With PBEsol, we obtain for MnFeCo<sub>3</sub>Ni<sub>3</sub> (space group R-3m) (+1.5% biaxial strain in the (0001) plane) a strain normal to the (0001) plane of -0.687 %.

With LDA, we obtain for Zn2AsBr (space group R3m, No. 160) (ε_[11-20] = +1.5%, uniaxial) a calculated band gap of 0.00 eV.